interstitial O near the interface of amorphous Al2O3 on amorphous InGaZnO4, 2.3 Å into the amorphous InGaZnO4 from interface 1, bonded to 2 O at charge +2, bonded to 2 Ga + 1 Zn at charge -2
functional: HISS
remark: one site in one model; includes a wider rearrangement of the stack; the defect moves or rebonds away from this site; not converged with the cell's size; the same calculation in HSE06 missed its lab check
(0/-2) charge transition level above the VBM of amorphous InGaZnO₄: 2.17 eV

Ga vacancy near the interface of amorphous SiO2 on amorphous InGaZnO4 (model 2), 2.4 Å into the amorphous InGaZnO4 from interface 1
functional: TASK
remark: one site in one model; a metastable level in HSE06; the defect moves or rebonds away from this site; includes a wider rearrangement of the stack; the same calculation in HSE06 missed its lab check
(-1/-2) charge transition level above the VBM of amorphous InGaZnO₄: 1.28 eV